- gas-phase dissociative electron attachment e⁻ + Se(OH)(OtBu) → Se(OH) + OtBu⁻: PBE0-D3(BJ)//ωB97X-D3(BJ) (remark: not checked against measurements) thermochemical threshold energy at 0 K 0.73 eV
- the gas-phase ion-pair formation e⁻ + CoCp(CO)(py) → Co(CO)(py)⁺ + Cp⁻ + e⁻, py: pyridine: B2GP-PLYP-D3(BJ)//ωB97X-D3(BJ) (remark: not checked against measurements; the double hybrid and the other functionals disagree; a ground state's spin is unsure; spin-contaminated) thermochemical threshold energy at 0 K 5.80 eV
- gas-phase dissociative ionization e⁻ + Mo(CO)5(SMe2) → Mo(CO)5⁺ + Me2S + 2 e⁻: PBE0-D3(BJ)//ωB97X-D3(BJ) (remark: not checked against measurements) thermochemical threshold energy at 0 K 9.72 eV
- the gas-phase ion-pair formation e⁻ + Co(CO)2(NO)(thf) → Co(CO)2(thf)⁺ + NO⁻ + e⁻, thf: tetrahydrofuran: r²SCAN-D4//ωB97X-D3(BJ) (remark: not checked against measurements) thermochemical threshold energy at 0 K 8.29 eV
- gas-phase dissociative electron attachment e⁻ + Co(MeCp)H → CoH + MeCp⁻: CCSD(T)//ωB97X-D3(BJ) (remark: not checked against measurements; spin-contaminated) thermochemical threshold energy at 0 K 1.96 eV
- the gas-phase dissociative ionization e⁻ + Ti(SiMe3)(OMe)3 → Ti(SiMe3)(OMe)2⁺ (rearranged) + OCH3 + 2 e⁻: ωB97M-V//ωB97X-D3(BJ) (remark: not checked against measurements) thermochemical threshold energy at 0 K 10.30 eV
- gas-phase dissociative electron attachment e⁻ + YH(tBu)2 → Y(tBu)2⁻ (rearranged) + H: B2GP-PLYP-D3(BJ)//ωB97X-D3(BJ) (remark: not checked against measurements) thermochemical threshold energy at 0 K 2.16 eV